DFT results

Calculations on the reaction O-Mg(C5H5)* + N2H4 → O-Mg(NHNH2)* + CpH (co-reactant's ligand exchange; following O-H* + MgCp2 → O-Mg(C5H5)* + CpH; the grafted Mg is bonded to one O and one OH of the surface) on (101) face of α-cristobalite (SiO2) bearing 4.9 single silanols (≡Si–OH) per square nanometre (1.63 nm² cell) with HSE06-D3(BJ)//r2SCAN+rVV10 with a ωB97M-V cluster correction (remark: not checked against measurements; other bonds change too) yield an E_rxn (non-interacting reactants to non-interacting products) of 0.19 eV, an energy of reaction with all products still adsorbed, relative to the isolated reactants of -0.53 eV and an E_des of the gas-phase product of 0.73 eV.